Computed values

According to DFT (r2SCAN), WMoO4 [No. 164] (remark: doubtful: it includes the strain energy of another functional's geometry) has a formation enthalpy of -2.04 eV per atom.
According to DFT-PBE, Ge2Pb5C [No. 6] has a cell volume per atom of 29.0 Å^3/atom.